DFT results

When CaP₄(010) surface (#14) (10.3 Å film) is calculated with r2SCAN+D3(BJ)-ATM, the electron affinity (EA) is 3.66 eV.